According to r2SCAN, the point defect O<sub>i</sub><sup>×</sup> in Al<sub>3</sub>InN<sub>7</sub>Sc<sub>3</sub> (space group Cm, no. 8) (42-atom cell) has a largest atomic shift in the host crystal of 0.506 angstrom. At the LDA level, the point defect Sn<sub>Y</sub> in C<sub>3</sub>N<sub>6</sub>Y<sub>2</sub> (space group C2/m, no. 12) (1 in 6) (remark: doubtful: it includes the strain energy of another functional's geometry) shows a substitutional energy of 6.87 eV. At the HSE06 level, the (10-11) surface of Ca4Pt3 (space group R-3m) (8.3 Å film) shows a DOS within ~0.2 eV of E<sub>F</sub> of 0.488 states/eV per atom. At the PBEsol level, the (010) surface of MgZn2S2Te (space group Imm2) (10.2 Å film) shows a surface energy σ of 0.44 J/m2. According to optB88-vdW, the point defect Mg<sub>Bi</sub> in BiNa<sub>2</sub>Te<sub>4</sub>Y (space group P2/m, no. 10) (1 in 4) (remark: doubtful: it includes the strain energy of another functional's geometry) has a substitutional energy of -0.68 eV. At the r2SCAN level, the point defect V<sub>B</sub><sup>×</sup> (site 2 of 2) in Al<sub>2</sub>BP<sub>3</sub> (space group Cm, no. 8) (72-atom cell) shows a mean outward relaxation of the nearest neighbours around the defect of 0.153 angstrom and a largest atomic shift in the host crystal of 0.328 angstrom. According to BEEF-vdW, the Ag<sub>2</sub>STe<sub>3</sub> (010) surface (space group Cc, no. 9) (18.1 Å film) has an IP of 4.53 eV. At the HSE06 level, a neutral As interstitial in Ga2AlN2As (space group Pm) (24-atom cell) shows a DOS within ~0.4 eV of E<sub>F</sub> of 0.093 states/eV per atom. At the PBEsol level, Ta substituting for Nb (site 8 of 8) in Nb8As3P5 (space group Pmm2) (6.25% Ta) shows a DOS within ~0.4 eV of E<sub>F</sub> of 0.269 states/eV per atom. At the HSE06 level, HfPtRuSi<sub>2</sub> (space group I-4m2, no. 119) shows a DOS within ~0.4 eV of E<sub>F</sub> of 0.281 states/eV per atom. According to PBEsol, the point defect O<sub>i</sub><sup>×</sup> in La<sub>4</sub>PdRh (space group P4/mcc, no. 124) (24-atom cell) (remark: doubtful: the average over energy may be far from the value at the Fermi level itself, and can even change the other way) has a DOS within ~0.4 eV of E<sub>F</sub> of 1.122 states/eV per atom. At the r2SCAN level, the point defect V<sub>Ir</sub><sup>×</sup> in IrNbTa<sub>2</sub> (space group P4<sub>2</sub>/mmc, no. 131) (32-atom cell) shows a mean outward relaxation of the nearest neighbours around the defect of 0.010 angstrom and a largest atomic shift in the host crystal of 0.018 angstrom.